Calculated properties

Within r2SCAN meta-GGA, a self-supporting film (orientation (010), thickness 3.16 nm) of hafnium disilicide [Cmcm] (atomic layers: 21, termination: Si on Hf (both surfaces), as-cut outer layer spacing: 2.10 Å) (remark: not checked against measurements) is found to have an energy ΔE above the bulk crystal at T = 0 K with diamond-phase Si as the reservoir for atoms in excess of stoichiometry of 0.125 eV/atom and an excess energy per unit nominal surface area at 0 K with diamond-structure silicon as the reference for surplus atoms of 1.96 J/m2.
A free-standing [2-1-10] nanowire (d = 1.16 nm) of titanium [P6_3/mmc] (18 atoms per period) was studied in PBEsol on rescaled r2SCAN geometries (remark: not checked against measurements; partly reconstructed from the ideal cut), where its energy per atom relative to the bulk crystal at 0 K equals 0.796 eV/atom and its (E − E_bulk)/A at 0 K (A the nominal surface area) equals 2.19 J/m2.
Within RPBE on rescaled r2SCAN geometries, a free-standing [111] nanowire (d = 0.61 nm) of hafnium mononitride [Fm-3m] (20 atoms/cell, cell formula Hf10N10) (remark: not checked against measurements; partly reconstructed from the ideal cut) is found to have an energy per atom relative to the bulk crystal at 0 K of 1.066 eV/atom and a (E − E_bulk)/A at 0 K (A the nominal surface area) of 2.23 J/m2.
Within RPBE on rescaled r2SCAN geometries, a self-supporting film (orientation (111), thickness 0.64 nm) of tantalum monocarbide [Fm-3m] (5 atomic planes, top and bottom surfaces terminated by tantalum) (remark: not checked against measurements) is found to have a formation energy per atom relative to the bulk compound at 0 K (chemical potential of excess atoms taken from tantalum metal) of 0.428 eV/atom and an excess energy per unit nominal surface area at 0 K with metallic tantalum as the reference for surplus atoms of 1.96 J/m2.
A free-standing [001] nanowire (d = 1.06 nm) of titanium monosilicide [Pnma] (30 atoms/cell, cell formula Ti15Si15) was studied in r2SCAN meta-GGA (remark: not checked against measurements; magnetic here, unlike the bulk, perhaps spuriously), where its energy per atom relative to the bulk crystal at 0 K equals 0.682 eV/atom and its (E − E_bulk)/A at 0 K (A the nominal surface area) equals 1.97 J/m2.
A free-standing [0001] nanowire (d = 0.42 nm) of Al3Ni2 [P-3m1] (5 atoms/cell, cell formula Al3Ni2) was studied in r2SCAN meta-GGA (remark: not checked against measurements; magnetic here, unlike the bulk, perhaps spuriously), where its energy per atom relative to the bulk crystal at 0 K equals 1.685 eV/atom and its (E − E_bulk)/A at 0 K (A the nominal surface area) equals 2.10 J/m2.
A self-supporting film (orientation (0001), thickness 1.48 nm) of vanadium disilicide [P6_222] (thickness of 7 atomic planes) was studied in r2SCAN meta-GGA (remark: not checked against measurements; magnetic here, unlike the bulk, perhaps spuriously), where its energy per atom relative to the bulk crystal at 0 K equals 0.221 eV/atom and its (E − E_bulk)/A at 0 K (A the nominal surface area) equals 2.09 J/m2.
A free-standing 1.73 nm thick (100) film of Ni [Fm-3m] (10 atomic layers) was studied in RPBE on rescaled PBEsol geometries (remark: not checked against measurements), where its energy per atom relative to the bulk crystal at 0 K equals 0.154 eV/atom and its (E − E_bulk)/A at 0 K (A the nominal surface area) equals 1.96 J/m2.
Within RPBE on rescaled r2SCAN geometries, a self-supporting film (orientation (112), thickness 0.7 nm) of HfAl3 [I4/mmm] (D0₂₂ (tI8) structure, thickness 3 atomic layers) (remark: not checked against measurements) is found to have an energy per atom relative to the bulk crystal at 0 K of 0.444 eV/atom and a (E − E_bulk)/A at 0 K (A the nominal surface area) of 1.44 J/m2.
Within PBEsol on rescaled r2SCAN geometries, a self-supporting film (orientation (110), thickness 0.21 nm) of osmium monosilicide [Pm-3m] (thickness of 1 atomic plane) (remark: not checked against measurements) is found to have an energy per atom relative to the bulk crystal at 0 K of 1.874 eV/atom and a (E − E_bulk)/A at 0 K (A the nominal surface area) of 2.46 J/m2.
A self-supporting film (orientation (11-20), thickness 1.05 nm) of Al3Pd2 [P-3m1] (thickness of 5 atomic planes) was studied in RPBE on rescaled r2SCAN geometries (remark: not checked against measurements), where its energy per atom relative to the bulk crystal at 0 K equals 0.229 eV/atom and its (E − E_bulk)/A at 0 K (A the nominal surface area) equals 1.18 J/m2.